Simulation summary

According to r2SCAN+rVV10, Br6 Ga1 Tl5 (space group C2/m) has a mean Bader basin volume (Tl) of 32.7 Å³, a mean Bader basin volume (Ga) of 24.9 Å³ and a mean Bader basin volume (Br) of 38.3 Å³.
At the DFT (r2SCAN) level, CsTlCaF6 (space group Imma) shows a mean Bader basin volume (Cs) of 42.5 Å³, a mean Bader basin volume (Tl) of 15.1 Å³, a mean Bader basin volume (Ca) of 11.6 Å³ and a mean Bader basin volume (F) of 18.1 Å³.